Calculated properties

According to Boltzmann equation in PET-MAD, on a structure that the potential relaxed and DFT didn't, BaIn₂P₂ [Imm2, #44] (temperature: 300) has a wave-like tunneling fraction of κL at 300 K from the Boltzmann transport equation with a machine learning potential of 1 %, a Γ_4ph/Γ_total of heat-carrying modes (300 K, BTE, ML potential) of 7 % and a thermal-conductivity-weighted median phonon mean free path at 300 K from the BTE with a machine-learning interatomic potential of 78.3 nm.
According to Boltzmann equation in PET-MAD, on a structure that the potential relaxed and DFT didn't, NaSbO3 [Cmcm] (temperature: 300) has a wave-like tunneling fraction of κL at 300 K from the Boltzmann transport equation with a machine learning potential of 2 %, a Γ_4ph/Γ_total of heat-carrying modes (300 K, BTE, ML potential) of 11 % and a thermal-conductivity-weighted median phonon mean free path at 300 K from the BTE with a machine-learning interatomic potential of 22.5 nm.
According to Boltzmann equation in PET-MAD, on a structure that the potential relaxed and DFT didn't, SrGeS₃ [P2₁/c, #14] (temperature: 300) has a wave-like tunneling fraction of κL at 300 K from the Boltzmann transport equation with a machine learning potential of 36 %, a Γ_4ph/Γ_total of heat-carrying modes (300 K, BTE, ML potential) of 12 % and a thermal-conductivity-weighted median phonon mean free path at 300 K from the BTE with a machine-learning interatomic potential of 6.0 nm.
At the Boltzmann equation in PET-MAD, on a structure that the potential relaxed and DFT didn't level, BaAs2O6 [P-31m] (temperature: 300) shows a wave-like tunneling fraction of κL at 300 K from the Boltzmann transport equation with a machine learning potential of 3 %, a Γ_4ph/Γ_total of heat-carrying modes (300 K, BTE, ML potential) of 4 % and a thermal-conductivity-weighted median phonon mean free path at 300 K from the BTE with a machine-learning interatomic potential of 21.8 nm.
At the Boltzmann equation in PET-MAD, on a structure that the potential relaxed and DFT didn't level, TiNiSi [F-43m] (temperature: 300) shows a wave-like tunneling fraction of κL at 300 K from the Boltzmann transport equation with a machine learning potential of 0.0 %, a Γ_4ph/Γ_total of heat-carrying modes (300 K, BTE, ML potential) of 3 % and a thermal-conductivity-weighted median phonon mean free path at 300 K from the BTE with a machine-learning interatomic potential of 52.4 nm.
According to Boltzmann equation in PET-MAD, on a structure that the potential relaxed and DFT didn't, MgP₂O₆ [C2/c, #15] (temperature: 300) has a wave-like tunneling fraction of κL at 300 K from the Boltzmann transport equation with a machine learning potential of 6 %, a Γ_4ph/Γ_total of heat-carrying modes (300 K, BTE, ML potential) of 16 % and a thermal-conductivity-weighted median phonon mean free path at 300 K from the BTE with a machine-learning interatomic potential of 12.4 nm.
At the Boltzmann equation in PET-MAD, on a structure that the potential relaxed and DFT didn't level, zircon-type CaCrO₄ (temperature: 300) shows a wave-like tunneling fraction of κL at 300 K from the Boltzmann transport equation with a machine learning potential of 8 %, a Γ_4ph/Γ_total of heat-carrying modes (300 K, BTE, ML potential) of 17 % and a thermal-conductivity-weighted median phonon mean free path at 300 K from the BTE with a machine-learning interatomic potential of 16.3 nm.
According to Boltzmann equation in PET-MAD, on a structure that the potential relaxed and DFT didn't, Ba₃TeO₆ [P2₁/c, #14] (temperature: 300) has a wave-like tunneling fraction of κL at 300 K from the Boltzmann transport equation with a machine learning potential of 46 %, a Γ_4ph/Γ_total of heat-carrying modes (300 K, BTE, ML potential) of 10 % and a thermal-conductivity-weighted median phonon mean free path at 300 K from the BTE with a machine-learning interatomic potential of 2.2 nm.
At the Boltzmann equation in PET-MAD, on a structure that the potential relaxed and DFT didn't level, CuAl₂SiP₃Se [Pmn2₁, #31] (temperature: 300) shows a wave-like tunneling fraction of κL at 300 K from the Boltzmann transport equation with a machine learning potential of 1 %, a Γ_4ph/Γ_total of heat-carrying modes (300 K, BTE, ML potential) of 6 % and a thermal-conductivity-weighted median phonon mean free path at 300 K from the BTE with a machine-learning interatomic potential of 196.1 nm.
At the Boltzmann equation in PET-MAD, on a structure that the potential relaxed and DFT didn't level, Mg₂TiO₄ [R3m, #160] (temperature: 300) shows a wave-like tunneling fraction of κL at 300 K from the Boltzmann transport equation with a machine learning potential of 3 %, a Γ_4ph/Γ_total of heat-carrying modes (300 K, BTE, ML potential) of 3 % and a thermal-conductivity-weighted median phonon mean free path at 300 K from the BTE with a machine-learning interatomic potential of 62.2 nm.
At the Boltzmann equation in PET-MAD, on a structure that the potential relaxed and DFT didn't level, Ir2Te3 [Pbcn] (temperature: 300) shows a wave-like tunneling fraction of κL at 300 K from the Boltzmann transport equation with a machine learning potential of 1 %, a Γ_4ph/Γ_total of heat-carrying modes (300 K, BTE, ML potential) of 3 % and a thermal-conductivity-weighted median phonon mean free path at 300 K from the BTE with a machine-learning interatomic potential of 62.6 nm.
At the Boltzmann equation in PET-MAD, on a structure that the potential relaxed and DFT didn't level, NbS₂Cl₂ [C2/m, #12] (temperature: 300) shows a wave-like tunneling fraction of κL at 300 K from the Boltzmann transport equation with a machine learning potential of 2 %, a Γ_4ph/Γ_total of heat-carrying modes (300 K, BTE, ML potential) of 6 % and a thermal-conductivity-weighted median phonon mean free path at 300 K from the BTE with a machine-learning interatomic potential of 43.7 nm.
According to Boltzmann equation in PET-MAD, on a structure that the potential relaxed and DFT didn't, K₃Ca₂As₃ [I4cm, #108] (temperature: 300) has a wave-like tunneling fraction of κL at 300 K from the Boltzmann transport equation with a machine learning potential of 27 %, a Γ_4ph/Γ_total of heat-carrying modes (300 K, BTE, ML potential) of 11 % and a thermal-conductivity-weighted median phonon mean free path at 300 K from the BTE with a machine-learning interatomic potential of 13.3 nm.
According to Boltzmann equation in PET-MAD, on a structure that the potential relaxed and DFT didn't, ordered Ba₂Hg₀.₅Zn₀.₅As₂ [I222, #23] (temperature: 300) has a wave-like tunneling fraction of κL at 300 K from the Boltzmann transport equation with a machine learning potential of 23 %, a Γ_4ph/Γ_total of heat-carrying modes (300 K, BTE, ML potential) of 7 % and a thermal-conductivity-weighted median phonon mean free path at 300 K from the BTE with a machine-learning interatomic potential of 14.2 nm.
According to Boltzmann equation in PET-MAD, on a structure that the potential relaxed and DFT didn't, BaB₂Se₄ [Cccm, #66] (temperature: 300, grain: 50) has a wave-like tunneling fraction of κL at 300 K from the Boltzmann transport equation with a machine learning potential of 4 %, a Γ_4ph/Γ_total of heat-carrying modes (300 K, BTE, ML potential) of 7 %, a thermal-conductivity-weighted median phonon mean free path at 300 K from the BTE with a machine-learning interatomic potential of 14.2 nm and a direction-averaged κL for 50 nm grains at 300 K from the phonon BTE with an MLIP of 2.12 W m⁻¹ K⁻¹.
According to Boltzmann equation in PET-OMat, on a structure that the potential relaxed and DFT didn't, Li2Sm2CuAs3 [P63mc] (temperature: 300) has a wave-like tunneling fraction of κL at 300 K from the Boltzmann transport equation with a machine learning potential of 3 %, a Γ_4ph/Γ_total of heat-carrying modes (300 K, BTE, ML potential) of 7 % and a thermal-conductivity-weighted median phonon mean free path at 300 K from the BTE with a machine-learning interatomic potential of 30.4 nm.
According to Boltzmann equation in PET-MAD, on a structure that the potential relaxed and DFT didn't, BaAu₂P₄ [Fddd, #70] (temperature: 300) has a wave-like tunneling fraction of κL at 300 K from the Boltzmann transport equation with a machine learning potential of 13 %, a Γ_4ph/Γ_total of heat-carrying modes (300 K, BTE, ML potential) of 14 % and a thermal-conductivity-weighted median phonon mean free path at 300 K from the BTE with a machine-learning interatomic potential of 6.2 nm.
At the Boltzmann equation in PET-MAD, on a structure that the potential relaxed and DFT didn't level, Cs₂CaSnO₄ [P2₁/m, #11] (temperature: 300) shows a wave-like tunneling fraction of κL at 300 K from the Boltzmann transport equation with a machine learning potential of 24 %, a Γ_4ph/Γ_total of heat-carrying modes (300 K, BTE, ML potential) of 11 % and a thermal-conductivity-weighted median phonon mean free path at 300 K from the BTE with a machine-learning interatomic potential of 5.0 nm.
According to Boltzmann equation in PET-MAD, on a structure that the potential relaxed and DFT didn't, RbSrBiO₃ [P6₃, #173] (temperature: 300) has a wave-like tunneling fraction of κL at 300 K from the Boltzmann transport equation with a machine learning potential of 22 %, a Γ_4ph/Γ_total of heat-carrying modes (300 K, BTE, ML potential) of 21 % and a thermal-conductivity-weighted median phonon mean free path at 300 K from the BTE with a machine-learning interatomic potential of 5.7 nm.
According to Boltzmann equation in PET-MAD, on a structure that the potential relaxed and DFT didn't, Na₂SrCdAs₂ [Pmc2₁, #26] (temperature: 300) has a wave-like tunneling fraction of κL at 300 K from the Boltzmann transport equation with a machine learning potential of 21 %, a Γ_4ph/Γ_total of heat-carrying modes (300 K, BTE, ML potential) of 11 % and a thermal-conductivity-weighted median phonon mean free path at 300 K from the BTE with a machine-learning interatomic potential of 9.2 nm.
According to Boltzmann equation in PET-OMAD, on a structure that the potential relaxed and DFT didn't, HgSc₂S₄ [Fd3̄m, #227] (temperature: 300, grain: 50) has a wave-like tunneling fraction of κL at 300 K from the Boltzmann transport equation with a machine learning potential of 13 %, a Γ_4ph/Γ_total of heat-carrying modes (300 K, BTE, ML potential) of 10 %, a thermal-conductivity-weighted median phonon mean free path at 300 K from the BTE with a machine-learning interatomic potential of 7.4 nm and a direction-averaged κL for 50 nm grains at 300 K from the phonon BTE with an MLIP of 1.64 W m⁻¹ K⁻¹.
At the Boltzmann equation in PET-OMat, on a structure that the potential relaxed and DFT didn't level, Ba₂CaUO₆ [P2₁/c, #14] (temperature: 300) shows a wave-like tunneling fraction of κL at 300 K from the Boltzmann transport equation with a machine learning potential of 22 %, a Γ_4ph/Γ_total of heat-carrying modes (300 K, BTE, ML potential) of 9 % and a thermal-conductivity-weighted median phonon mean free path at 300 K from the BTE with a machine-learning interatomic potential of 9.4 nm.
At the Boltzmann equation in PET-OMAD, on a structure that the potential relaxed and DFT didn't level, Cs₂GeSbAs [C2/m, #12] (temperature: 300) shows a wave-like tunneling fraction of κL at 300 K from the Boltzmann transport equation with a machine learning potential of 19 %, a Γ_4ph/Γ_total of heat-carrying modes (300 K, BTE, ML potential) of 19 % and a thermal-conductivity-weighted median phonon mean free path at 300 K from the BTE with a machine-learning interatomic potential of 8.3 nm.
According to Boltzmann equation in PET-MAD, on a structure that the potential relaxed and DFT didn't, LuSF [P4/nmm, #129] (temperature: 300) has a wave-like tunneling fraction of κL at 300 K from the Boltzmann transport equation with a machine learning potential of 5 %, a Γ_4ph/Γ_total of heat-carrying modes (300 K, BTE, ML potential) of 6 % and a thermal-conductivity-weighted median phonon mean free path at 300 K from the BTE with a machine-learning interatomic potential of 16.0 nm.
At the Boltzmann equation in PET-MAD, on a structure that the potential relaxed and DFT didn't level, CsCd4As3 [P4/mmm] (temperature: 300) shows a wave-like tunneling fraction of κL at 300 K from the Boltzmann transport equation with a machine learning potential of 11 %, a Γ_4ph/Γ_total of heat-carrying modes (300 K, BTE, ML potential) of 16 % and a thermal-conductivity-weighted median phonon mean free path at 300 K from the BTE with a machine-learning interatomic potential of 10.4 nm.
At the Boltzmann equation in PET-MAD, on a structure that the potential relaxed and DFT didn't level, Ca₂BeAs₂ [P6̄m2, #187] (temperature: 300) shows a wave-like tunneling fraction of κL at 300 K from the Boltzmann transport equation with a machine learning potential of 2 %, a Γ_4ph/Γ_total of heat-carrying modes (300 K, BTE, ML potential) of 9 % and a thermal-conductivity-weighted median phonon mean free path at 300 K from the BTE with a machine-learning interatomic potential of 15.9 nm.
At the Boltzmann equation in PET-MAD, on a structure that the potential relaxed and DFT didn't level, Rb2Pt3Se4 [Fmmm] (temperature: 300) shows a wave-like tunneling fraction of κL at 300 K from the Boltzmann transport equation with a machine learning potential of 11 %, a Γ_4ph/Γ_total of heat-carrying modes (300 K, BTE, ML potential) of 21 % and a thermal-conductivity-weighted median phonon mean free path at 300 K from the BTE with a machine-learning interatomic potential of 7.7 nm.
At the Boltzmann equation in PET-MAD, on a structure that the potential relaxed and DFT didn't level, AgAcO₃ [Pnma, #62] (temperature: 300) shows a wave-like tunneling fraction of κL at 300 K from the Boltzmann transport equation with a machine learning potential of 4 %, a Γ_4ph/Γ_total of heat-carrying modes (300 K, BTE, ML potential) of 4 % and a thermal-conductivity-weighted median phonon mean free path at 300 K from the BTE with a machine-learning interatomic potential of 38.9 nm.
At the Boltzmann equation in PET-MAD, on a structure that the potential relaxed and DFT didn't level, ullmannite-type IrSbSe [P2₁3, #198] (temperature: 300) shows a wave-like tunneling fraction of κL at 300 K from the Boltzmann transport equation with a machine learning potential of 1 %, a Γ_4ph/Γ_total of heat-carrying modes (300 K, BTE, ML potential) of 2 % and a thermal-conductivity-weighted median phonon mean free path at 300 K from the BTE with a machine-learning interatomic potential of 161.1 nm.
According to Boltzmann equation in PET-MAD, on a structure that the potential relaxed and DFT didn't, NaZn₂InTe₄ [Pmn2₁, #31] (temperature: 300) has a wave-like tunneling fraction of κL at 300 K from the Boltzmann transport equation with a machine learning potential of 5 %, a Γ_4ph/Γ_total of heat-carrying modes (300 K, BTE, ML potential) of 17 % and a thermal-conductivity-weighted median phonon mean free path at 300 K from the BTE with a machine-learning interatomic potential of 31.8 nm.
According to Boltzmann equation in PET-MAD, on a structure that the potential relaxed and DFT didn't, TaO2 [P21/c] (temperature: 300) has a wave-like tunneling fraction of κL at 300 K from the Boltzmann transport equation with a machine learning potential of 4 %, a Γ_4ph/Γ_total of heat-carrying modes (300 K, BTE, ML potential) of 4 % and a thermal-conductivity-weighted median phonon mean free path at 300 K from the BTE with a machine-learning interatomic potential of 20.2 nm.
At the Boltzmann equation in PET-OMat, on a structure that the potential relaxed and DFT didn't level, BaCeN₂ [P6₃/mmc, #194] (temperature: 300) shows a wave-like tunneling fraction of κL at 300 K from the Boltzmann transport equation with a machine learning potential of 13 %, a Γ_4ph/Γ_total of heat-carrying modes (300 K, BTE, ML potential) of 8 % and a thermal-conductivity-weighted median phonon mean free path at 300 K from the BTE with a machine-learning interatomic potential of 5.9 nm.